First-principles data

Task: estimate the HISS result for the (101) surface plane of W₄VSi₃ (I4/mcm) (8.6 Å thin film).
Answer: WF 4.5 eV

Q: What does PBEsol give for the (101) surface plane of InPt₂Sc₃ (P4/mmm) (9.4 Å thin film)?
A: The WF is 3.9 eV.

Q: What does PBEsol give for the (101) surface of Fe2Al (I4/mmm) (13.6 Å film)?
A: The WF is 4.3 eV.

Q: What does r²SCAN give for the (110) surface plane of Ga₂NiCa (Cmcm) (11.2 Å thin film)?
A: The WF is 4.5 eV.

Task: estimate the r²SCAN result for a (11-20) film of CuPtNb (thickness ≈ 9 Å, Ni substituted for the outermost Cu).
Answer: WF 4.7 eV

Q: What does r²SCAN give for the (010) surface plane of SnLa₃Sb₂ (Immm) (9.7 Å thin film)?
A: The WF is 4.0 eV.

Q: What does PBEsol give for the (010) surface plane of TiHf₂N (Immm) (8.1 Å thin film)?
A: The WF is 3.5 eV.

Task: estimate the r²SCAN result for a (110) film of Ni₃Sr₂ (thickness ≈ 9 Å, Ca substituted for the outermost Sr).
Answer: WF 3.1 eV

Task: estimate the HSE06 result for a (110) film of Ti2TaMo3 (about 9 Å thick, with W for the outermost Ti).
Answer: WF 4.7 eV

Task: estimate the r²SCAN result for the (010) surface of Ag5In2Sn2 (P-1) (10.2 Å film).
Answer: WF 4.0 eV

Q: What does r²SCAN give for a (110) film of AlZn₂La₃ (thickness ≈ 13 Å, Ga substituted for the outermost Al)?
A: The WF is 3.0 eV.

Q: What does HSE12s give for the (001) surface plane of CrMo₄W₄ (Fmmm) (13.2 Å thin film)?
A: The WF is 4.8 eV.

Q: What does rev-vdW-DF2 give for the (100) surface plane of SnNbY (P4/nmm) (4.2 Å thin film)?
A: The WF is 3.6 eV.

Task: estimate the LDA result for the (110) surface of Sc3Pd2Zn (P4/mmm) (7.0 Å film).
Answer: WF 3.3 eV

Q: What does MS-B86bl give for the (101̄0) surface plane of Nb₃Ti₃Ge₂Si (P6̄2m) (11.8 Å thin film)?
A: The WF is 3.9 eV.

Task: estimate the PBEsol result for the (100) surface plane of Ag₂Pt (P2/m) (6.9 Å thin film).
Answer: WF 4.9 eV

Task: estimate the PBEsol result for the (001) surface plane of NaCl-type CeO (7.4 Å thin film).
Answer: WF 2.2 eV

Task: estimate the vdW-DF result for the (112̄0) surface plane of ZnIrSr₂ (R3m) (6.5 Å thin film).
Answer: WF 2.0 eV

Task: estimate the r²SCAN+D3(BJ)-ATM result for the (0001) surface plane of Zn₃Mg₄ (P6₃/m) (9.2 Å thin film).
Answer: WF 3.9 eV

Q: What does LDA give for the (101̄0) surface plane of Mo₂Nb (P3̄m1) (15.5 Å thin film)?
A: The WF is 3.7 eV.

Task: estimate the vdW-DF-cx result for a (110) film of PtRuP (film thickness ~8 Å).
Answer: WF 5.0 eV

Q: What does HSE06 give for a (010) film of CuAu₅ (thickness ≈ 8 Å, indexed as {11-20} in the underlying hexagonal cell, Ag substituted for the outermost Au)?
A: The WF is 4.1 eV.

Q: What does r²SCAN give for a neutral Cu-site vacancy (VCu) in a sheet of CuI (calculated in a cell of 36 atoms) (remark: doubtful)?
A: The WF is 5.1 eV.

Q: What does LDA give for the (112̄0) surface plane of Ti₃VC₃N (R3m) (4.5 Å thin film)?
A: The WF is 4.3 eV.